Crystal, Space group, Case, Functional, Remark, Lowest optical phonon at the zone centre (negative if imaginary) [cm⁻¹]
CaCdF4, P4/mmm, "biaxial ε∥ = +0.8%, (100) plane", LDA, doubtful, 143.6